DFT results

r2SCAN+rVV10 gives an S atom (in C2H7NSSb; bonded to H and Sb) of the adsorbed product of the step O-Sb(NMe2)2* + H2S → O-Sb(NMe2)(SH)* + HNMe2 (earlier: Sb(NMe2)3 binds at O-H and loses NMe2 as HNMe2) on (101) face of alpha-cristobalite SiO2 carrying 4.9 hydroxyls per square nanometre as single silanols (coverage = 0.61/nm2) (remark: the product may have lower forms) a S–H bond length of 1.34 Å, a S–Sb bond length of 2.44 Å and a z − z(top heavy atom of the adsorbate-free surface) of 2.5 Å.